At the r²SCAN+rVV10//rev-vdW-DF2 level, the reaction SiH3N(CH3)2* → SiH2N(CH3)2* + H* on Si-terminated IrSi(011) (axes b < a < c) precovered with 3.8 PF3 per nm² (1.57 nm² cell) (remark: the same calculation in rev-vdW-DF2 missed its lab check on clean surfaces' barriers; the layer rearranges into a higher form than its reference, and a lower one may exist) shows an activation energy (Ea) relative to the adsorbed reactant state of 0.44 eV.
At the PBEsol level, an isolated Ru adatom at a close-packed step edge of Ag(100) (remark: the same calculation in r2SCAN+rVV10 missed its lab check on barriers; the adatom is metastable, as it's lower once it enters or rearranges the surface) shows an Ea for hopping on the upper terrace of 0.994 eV, a barrier to adatom hopping along the ascending step edge, on the lower terrace side of 0.556 eV, an Ea for step descent by hopping (initial state at the upper step edge) of 1.347 eV, an Ehrlich–Schwoebel barrier for hopping (step-descent saddle energy minus terrace saddle energy) of 0.419 eV, an energy barrier for an adatom at the upper step edge to descend by exchange with a step-edge atom of 0.292 eV and a step-edge (Ehrlich–Schwoebel) barrier for interlayer exchange, descent saddle minus terrace saddle of -0.636 eV.